DFT results

HSE06 gives a (001)-oriented MgHf2S4 surface (No. 12) (16.4 Å film) a density of states within about 0.2 eV of the Fermi energy of 0.163 states/eV per atom.
BEEF-vdW predicts that the (11-20) surface of Ti2GaN (R3m) (7.4 Å film) has a density of states within about 0.2 eV of the Fermi energy of 0.803 states/eV per atom.
HSE06 predicts that the (100) surface of LaNi2SnP (P4/nmm) (10.6 Å film) has a density of states within about 0.2 eV of the Fermi energy of 0.442 states/eV per atom.
r2SCAN predicts that a (110)-oriented ordered Hf0.8Zr0.2Co surface (No. 123) (8.8 Å film) (remark: doubtful) has a density of states within about 0.2 eV of the Fermi energy of 0.628 states/eV per atom and a maximum local spin moment of 1.402 Bohr magnetons.
MS1 gives Fe3RhPd2 (Cmmm) a density of states within about 0.2 eV of the Fermi energy of 0.768 states/eV per atom, a spin polarization near E_F of -44.80 % and a maximum local spin moment of 3.132 Bohr magnetons.
HSE06 gives a (100)-oriented Pd6SnTe2 surface (No. 107) (8.0 Å film) a density of states within about 0.2 eV of the Fermi energy of 0.422 states/eV per atom.
LDA gives HfAuCuZn (F-43m) a density of states within about 0.2 eV of the Fermi energy of 0.357 states/eV per atom and a mean carrier speed at the Fermi energy of 5.934 10⁵ m/s.
HSE06 predicts that a (11-20)-oriented Sc4IrCu2In surface (No. 166) (11.6 Å film) has a density of states within about 0.2 eV of the Fermi energy of 0.527 states/eV per atom.
r2SCAN predicts that HfPdZn4 (P4/mmm) has a density of states within about 0.2 eV of the Fermi energy of 0.429 states/eV per atom.
HSE06+D3(BJ) predicts that a sheet of AgSb2Te4 (R-3m) (1 layer) has a density of states within about 0.2 eV of the Fermi energy of 0.384 states/eV per atom.
HSE06 gives the (001) surface of V3Cu2 (I4/mmm) (6.9 Å film) a density of states within about 0.2 eV of the Fermi energy of 0.893 states/eV per atom.
r2SCAN gives MoMn2B4 (No. 71) a density of states within about 0.2 eV of the Fermi energy of 0.304 states/eV per atom, a spin polarization near E_F of -29.09 % and a maximum local spin moment of 2.213 Bohr magnetons.